First-principles data

The reaction O-H* + MoF6 → O-MoF5* + HF (first ligand exchange) on monoclinic HfO2(-111) with hydroxyl coverages of 2.3 OH/nm² (terminal) and 2.3 OH/nm² (bridging) (1.31 nm² surface cell) was studied in ωB97M-V//r2SCAN+rVV10 (remark: not checked against measurements; includes a rearrangement after desorption; other bonds change too), where its desorption energy of the gas-phase product equals -0.41 eV.